aqueous reaction of H3PO4 with Zr(OH)3-NHZr(OH)3 (a model cluster for the oxidised surface of zirconium nitride) that breaks the Zr–N bond, 3 additional explicit water molecules, 1 M etchant, pathway in which the metal first binds the incoming group
functional: ωB97M-V/SMD//B3LYP-D4
remark: this method missed its lab check; includes the metal's uptake of water; the metal may hold too few waters; forms with a further bridge, which can be much lower, were left out
Gibbs energy of the reactant complex relative to the separated reactants (25 °C): -155.8 kJ/mol
Gibbs energy of the first transition state relative to the separated reactants (Zr-O forms, 25 °C): -154.1 kJ/mol
Gibbs energy of the intermediate relative to the separated reactants (with the bond whole and a new group other than water on the metal, 25 °C): -193.7 kJ/mol
Gibbs energy of the product complex relative to the separated reactants (25 °C): -228.2 kJ/mol

monoclinic tungsten trioxide (WO3) [#14], Si interstitial (Si_i)
functional: DD-RSH-CAM + a hydrogenic model with r2SCAN's band mass
remark: a lower state may be missing; this method missed its lab check
transition level above valence band (+1/0): 3.88 eV
transition level below conduction band (+1/0): 0.01 eV

Si(100) 2×1 with each dimer OH-capped on one atom and H-capped on the other, the OH-capped atoms all on the same side of the row, etch step (*Si)2(*SiH)Si(OH) + H2O(g) + H2O(g) → (*Si)(*SiH)Si(OH)2 + *SiH + H2O(g) (H2O breaking the Si-Si back bond, with a second H2O as the proton's relay), cell area 1.18 nm²
functional: r2SCAN+rVV10
remark: not checked against measurements
co-adsorption energy of both molecules before reaction (negative if bound): -1.36 eV
reaction energy (from the separated reactants to the separated products): -0.45 eV
reaction energy (from the separated reactants to the separated products, at the best site found): -0.61 eV
reaction energy (from the separated reactants to the adsorbed products, before desorption): -1.00 eV

bare Ru(0001), (3-aminopropyl)triethoxysilane adsorbed, 1.01 nm² cell
functional: r2SCAN+rVV10
remark: crowded by its periodic images
change in the cell's dipole moment on adsorption (positive if its positive end points outward): 1.44 e Å
change in work function on adsorption: -2.62 eV
zero-point correction to the adsorption energy: -0.06 eV
harmonic entropy of adsorption (250 °C, 1 bar): -242 J/(mol K)

the gas-phase dissociation BCl2(SMe)⁺ → BCl2 + SMe⁺
functional: ωB97M-V//ωB97X-D3(BJ)
remark: not checked against measurements
dissociation energy at 0 K: 4.13 eV

alpha-quartz silica, O interstitial next to a Sn-for-Si substitution (O_i–Sn_Si), q = 0
functional: r²SCAN
remark: such values missed their lab check
initial-state Si 2p binding-energy shift from the perfect crystal (one atom 3.7 Å from the defect's centre): -0.12 eV
initial-state O 1s binding-energy shift from the perfect crystal (one atom 3.7 Å from the defect's centre): -0.04 eV
initial-state Si 2p binding-energy shift from the perfect crystal (one atom 4.0 Å from the defect's centre): 0.03 eV
initial-state O 1s binding-energy shift from the perfect crystal (one atom 4.1 Å from the defect's centre): 0.14 eV
initial-state O 1s binding-energy shift from the perfect crystal (one atom 4.4 Å from the defect's centre): -0.16 eV

the first intermediate in the aqueous cleavage of the Si-O bond of SiF3-OAs(OH)2 (a cluster model of arsenic-doped oxide) by HF with H3O⁺, 3 further explicit waters, etchant at 1 mol/L, its parts already together, associative path; at this point: adduct
functional: ωB97M-V/SMD//B3LYP-D4
Si-O Wiberg bond order (bond to the leaving group): 0.71
intrinsic atomic orbital charge on the central Si: 2.03 e
intrinsic atomic orbital charge on the leaving O: -0.96 e

molecular O2 at an interstitial site in a-In2O3, site beside a cavity, triplet O2 when q = 0, metal-bonded through only one O, O–In bond length 2.54 Å
functional: HSE06 (relaxed in HSE06)
remark: a learned potential made the glass; not checked against measurements, and a related check on crystals missed; one site in one model
effective correlation energy U: 0.49 eV

gaseous CuO, name: copper monoxide
functional: ωB97M-V//ωB97X-D3(BJ)
adiabatic ionization energy: 9.28 eV

hydrogenated amorphous silicon nitride (SiN:H) with 20% H (modelled as Si44N62H26), one Ne atom
functional: transition-state theory on r2SCAN+rVV10
remark: not checked against measurements; the glass is a bond-switching model; uncertain by an order of magnitude or more; a real film may be far more permeable; in some cells the barrier is only a lower bound for its path, or the top is approximate, as no saddle converged
log10 of the permeability in mol/(m s Pa) (dilute gas, 25 °C, median over 5 cells): -33.7
log10 of the permeability in mol/(m s Pa) (dilute gas, 200 °C, median over 5 cells): -26.4
log10 of the permeability in mol/(m s Pa) (dilute gas, 400 °C, median over 5 cells): -22.7

dissociative electron attachment to gas-phase ZrCl3(OSiH3) yielding ZrCl2(OSiH3)⁻ + Cl
functional: B2GP-PLYP-D3(BJ)//ωB97X-D3(BJ)
remark: not checked against measurements
thermochemical threshold energy at 0 K: 3.90 eV

the first intermediate in the aqueous cleavage of the Si-O bond of Si(CH3)2(OH)-OSiH3 (a cluster model of a low-k organosilicate) by HF, 3 further explicit waters, etchant at 1 mol/L, associative path; at this point: adduct
functional: ωB97M-V/SMD//B3LYP-D4
Si-O Wiberg bond order (bond to the leaving group): 0.51
intrinsic atomic orbital charge on the central Si: 1.72 e
intrinsic atomic orbital charge on the leaving O: -1.02 e
Si-F Wiberg bond order (new bond): 0.45

surface-hydroxylated alpha-Al2O3(0001) with bridged OH groups at an areal density of 15.3 nm⁻², ordered monolayer of the silanetriol C12H28O3Si (O-H* + R-Si(OH)3 → O-Si(OH)2R* + H2O, R = dodecyl), coverage 5.11 molecules nm⁻², 1 per surface cell
functional: rev-vdW-DF2
remark: not checked against measurements; the silanes aren't cross-linked
reaction energy per molecule (from the uncoated surface and the gas, negative if favourable): -0.88 eV
reaction energy per area (from the uncoated surface and the gas, negative if favourable): -4.5 eV/nm²

SiH3N(CH3)2(ads) → N(CH3)2(ads) + SiH3(ads) on IrSi(011) with Si termination, axes b < a < c
functional: RPBE//rev-vdW-DF2
remark: it probably has a faster way to split; only an estimate, as no saddle converged
energy of the transition state relative to the gas-phase reactant: -0.15 eV

the asymmetric 47° grain boundary (1 -1 0)/(-1 -5 2) in θ-CuAl2
functional: PBEsol + Landauer transport
remark: the same calculation in r2SCAN missed its lab check on pure metals' clean boundaries
specific resistance: 1.06 fΩ m²
mean electron reflection probability (incident from the (1 -1 0) grain): 48.5 %
mean electron reflection probability (incident from the (-1 -5 2) grain): 51.8 %
Landauer conductance per area: 0.4722 ×10¹⁵ S/m²

the head-to-tail 90° domain wall on (011) in polar orthorhombic (Pca21) ZrO2, a twin that exchanges b and c, by the operation (a,c,-b)
functional: HSE06 on r2SCAN+rVV10 geometries
remark: not checked against measurements
theoretical band gap (of a single domain, on the supercell's k-mesh): 5.5 eV
theoretical band gap (with the walls, on the supercell's k-mesh): 5.1 eV
valence band edge relative to a single domain's: 0.07 eV
conduction band edge relative to a single domain's: -0.33 eV
size of the potential step across the wall: 0.40 eV

β-silicon nitride [#176], H interstitial next to a C-for-N substitution (H_i–C_N), charge 0, Cs symmetry, local vibrational mode: the 2nd highest of 2, a bend or wag of H across its bond to C
functional: r²SCAN
remark: may lie within the host's longitudinal optical band
harmonic wavenumber: 1176 cm-1
harmonic wavenumber (¹³C in place of ¹²C at the defect's C): 1168 cm-1

the gas-phase dissociative ionization e⁻ + SiF(OEt) → SiF + OEt⁺ (rearranged) + 2 e⁻
functional: PBE0-D3(BJ)//ωB97X-D3(BJ)
remark: not checked against measurements
thermochemical threshold energy at 0 K: 11.11 eV

gaseous Te(NMe2)2, name: bis(dimethylamido)tellurium
functional: r2SCAN-D4//ωB97X-D3(BJ)
remark: not checked against measurements
adiabatic ionization energy: 6.83 eV
adiabatic electron affinity: 0.73 eV
anion vertical detachment energy: 1.55 eV

bare (100) face of TiN, reaction [C2H6N]* + RuCp2 → C5H5* + [C2H6N]Ru(C5H5) (RuCp2 = bis(cyclopentadienyl)ruthenium) at a full inhibitor layer of bis(dimethylamino)dimethylsilane (bound by SiMe2(NMe2)2 → SiC4H12N* + C2H6N*; 1.1 per nm²), supercell area of 1.78 nm²
functional: optB88-vdW//r2SCAN+rVV10
remark: not checked against measurements; a structure isn't fully relaxed; from a constrained structure, not a true saddle
transition-state energy (relative to the separated reactants): 2.87 eV

otherwise clean 2×1 Si0.25Ge0.75(001), reaction H* + H* → H2(g) (recombinative desorption) at the two atoms of one dimer (Si-H and Si-H), surface supercell of 2.51 nm²
functional: RPBE//r2SCAN+rVV10
remark: not checked against measurements; one random arrangement of the alloy
reaction energy (to the separated products): 1.56 eV
reaction energy (to the adsorbed products, before desorption): 1.57 eV
desorption energy of the gaseous product: -0.01 eV

amorphous indium-zinc oxide (1:3 In:Zn), Zn atom (bonded to 4 O; 2.94 Å from the defect) at interstitial H (charge -1; as H on metal; nearest metals Zn at 1.8 Å, Zn at 1.9 Å, In at 2.1 Å, Zn at 2.9 Å and Zn at 3.0 Å)
functional: LAK on r2SCAN geometries
remark: such values missed their lab check; a learned potential made the glass; usually not the lowest form at this charge
quadrupole coupling C_Q of ⁶⁷Zn: -20.2 MHz

gaseous CdS, name: cadmium monosulfide
functional: ωB97M-V without VV10//ωB97X-D3(BJ)
dipole moment: 6.50 D

reaction 3 Al(CH3CH(CH2)CH3)3(g) + Ti(N(CH3)2)4(g) → Al3Ti(s) + 9 CH3C(CH2)CH3(g) + 4 CH3NCH2(g) + 13/2 H2(g)
functional: ωB97M-V with measured sublimation enthalpies and rev-vdW-DF2's formation energy of the solid
remark: this method missed its lab check
reaction enthalpy at 298 K: 10.03 eV